Crystal	Symmetry	Case	experiment	Theory	Result
hexagonal perovskite Ba5Ta4O15	-	(0001) facet	-	r2SCAN meta-GGA	ionisation energy 4.97 eV
PbTiO3	P2/c	-	PbTiO3 (P4mm): bulk modulus = 81.56 GPa	r2SCAN meta-GGA	bulk elastic modulus 48 GPa
Zr4PtGa3	Amm2	(104) surface	-	r2SCAN meta-GGA	E_surf 1.82 J m⁻²
HfGeAs2	P4/nmm	-	-	r²SCAN+rVV10	ΔE_f -0.52 eV atom⁻¹
SrI2Br4	I4/mcm	-	-	r²SCAN+rVV10	volume per atom 36.2 Å^3/atom
CsIn(AsO4)F	Pna21	-	-	HSEsol	theoretical direct band gap 4.95 eV; ρ 4.96 g/cm³; E_hull (compound itself excluded from the hull) -26 meV/atom
Al2RuO6	P321	-	-	r2SCAN meta-GGA	ρ 4.97 g/cm³; E_hull (compound itself excluded from the hull) 89 meV/atom; cohesive energy E_c 5.55 eV atom⁻¹; density of states at the Fermi level 0.23 per eV per atom
BaZrSe2S	Pnma	-	-	DD-RSH-CAM with spin-orbit coupling	theoretical bandgap 1.37 eV